Simulation summary

1. monoclinic CdAgKS2 (P2/c): r2SCAN+D4 hole mass (harmonic mean over directions) 1.045 m_e
2. trigonal BiBaAsO6 (P312): BEEF-vdW (remark: doubtful) hole mass (harmonic mean over directions) 5.303 m_e
3. monoclinic PbSrAg4O4 (C2): r²SCAN hole mass (harmonic mean over directions) 1.356 m_e, shear modulus (Hill average) 11.55 GPa, Young's modulus (Hill average) 31.79 GPa, highest zone-centre vibration of the computed cell 492.4 cm⁻¹, Poisson's ratio (Hill average) 0.376, longitudinal speed of sound in a polycrystal 2.824 km/s
4. Sn4SSe7 (P3m1): BEEF-vdW hole mass (harmonic mean over directions) 0.605 m_e
5. monoclinic Zn3Be3S2Se4 (Cm): r²SCAN hole mass (harmonic mean over directions) 0.501 m_e
6. trigonal PtHf2S2Se4 (P3m1): GAM hole mass (harmonic mean over directions) 0.371 m_e
7. trigonal TiZrHfBa3O9 (P3m1): r²SCAN (remark: doubtful) hole mass (harmonic mean over directions) 1.264 m_e
8. orthorhombic ordered In0.2Ga0.4Al0.4As (Imm2): r²SCAN hole mass (harmonic mean over directions) 0.192 m_e